First-principles data

crystal	space group	case	method	remark	result
tetragonal MgZn2Se3	No. 119	-	hybrid DFT (HSE06)	-	theoretical band-gap energy 2.76 eV
V3Mo	Fm-3m	-	PET-OMAD-S (machine-learned potential)	-	B_0 186 GPa
tetragonal Cd2HgSe3	No. 115	-	DFT (r2SCAN)	-	theoretical band-gap energy 0.41 eV
Al2BiSbTe4	P2/m	at 1 GPa	TM	-	mean density of states in a window of roughly ±0.2 eV centred on E_F 0.436 states/eV per atom
tetragonal Co2AlRu3Cu2	No. 107	-	DFT-LDA	-	net spin moment 0.31 Bohr magnetons per atom
monoclinic Cd2Zr3O8	No. 12	-2.4% uniaxial strain along [001], other dimensions held	DFT (r2SCAN)	-	elastic strain energy 6.587 meV atom⁻¹; uniaxial stress (tension positive) -6.252 GPa
triclinic LiCuGa2Se3S	No. 1	-	DFT (r2SCAN)	-	formation energy per atom -0.85 eV atom⁻¹
monoclinic RbKCaSnO4	No. 10	-	DFT (PBEsol)	-	average ε_∞ 3.743; mean long-wavelength refractive index 1.935
tetragonal PtPdNi2Si2	No. 99	-1.6% uniaxial strain along [001]	DFT (r2SCAN)	-	average volume per atom 12.5 A^3/atom
tetragonal W2IrRh	No. 123	-	DFT (r2SCAN)	-	mean density of states in a window of roughly ±0.2 eV centred on E_F 0.415 states/eV per atom; average band velocity magnitude at E_F 7.626 10⁵ m/s; polycrystalline shear modulus in the Voigt-Reuss-Hill approximation 183.7 GPa; Hill-averaged Young's modulus 466.4 GPa; elastic stiffness coefficient c11 692.3 GPa; elastic stiffness coefficient c12 102.9 GPa
orthorhombic Sc4As3S	No. 65	-1% biaxial strain in the (001) plane	DFT (r2SCAN)	-	mean density of states in a window of roughly ±0.2 eV centred on E_F 0.229 states/eV per atom; elastic strain energy 2.539 meV atom⁻¹; mean in-plane normal stress in the tension-positive convention -2.087 GPa
tetragonal TaNb2Au3	No. 123	-	SG4	-	mean density of states in a window of roughly ±0.2 eV centred on E_F 0.794 states/eV per atom
monoclinic Sc2InGaN4	No. 10	+2.4% biaxial strain in the (001) plane	hybrid DFT (HSE06)	-	theoretical E_g (direct) 3.024 eV
hexagonal ScZrCu2Ga2	No. 187	-	DFT (PBEsol)	-	elastic stiffness coefficient c33 134.1 GPa; elastic stiffness coefficient c44 71.01 GPa; intraband plasma frequency ω_p (isotropic average) 3.180 eV; basal-plane Drude plasma energy ħω_p 2.890 eV; unscreened plasma frequency along c 3.692 eV; direction-averaged ρλ 13.68 10⁻¹⁶ Ω m²
trigonal AlB2P3	No. 156	-	DFT (r2SCAN)	without LO-TO splitting	top zone-centre optical mode 760 cm⁻¹
trigonal MgBe7S5Se3	No. 156	-	DFT (r2SCAN)	-	electron effective mass 0.51 m_e